DFT results

crystal & space group & method & harmonic average of the effective mass of holes over crystal directions [m0] \\
\hline
Mg2CdZnS4 & I-42m & mBJ & 0.732 \\